Calculated properties

[DFT-r2SCAN] hexagonal lanthanum(III) oxide (P-3m1), hydrogen-on-oxygen substitution (H_O), lattice site of multiplicity 1 and Wyckoff letter a, bonded to 6 La and 6 O, bond lengths averaging 2.94 Å: distance from the H atom to its nearest neighbour, La (charge +1) = 2.81 Å, displacement of the H atom from the lattice site (charge +1) = 0.00 Å